Computed values

DFT (r2SCAN) run on tetragonal Ag4 Cu1 Y5 [P4/mmm] finished: interband ε2 (0.5 eV) = 56, interband ε2 (0.75 eV) = 53, interband ε2 (1 eV) = 25, interband ε2 (1.25 eV) = 11, interband ε2 (1.5 eV) = 6.5, interband ε2 (2 eV) = 6.0
DFT (r2SCAN) run on monoclinic Cu5 O12 P2 [Pc] finished: energy above hull = 100 meV/atom, cohesive energy = 4.38 eV/atom, density = 4.61 g/cm³
DFT (r2SCAN) run on cubic Au1 Ho1 Pb1 [F-43m] finished: plasma frequency = 0.35 eV, rms Fermi velocity = 2.24 ×10⁵ m/s
r2SCAN+rVV10 run on monoclinic Ba4 I2 Se1 Te1 [P2/m] finished: electrons per atom (filled shells, Se 4p) = 5.4, band centre from the Fermi level (filled shells, Se 4p) = -3.89 eV, electrons per atom (filled shells, I 5p) = 5.7, band centre from the Fermi level (filled shells, I 5p) = -5.60 eV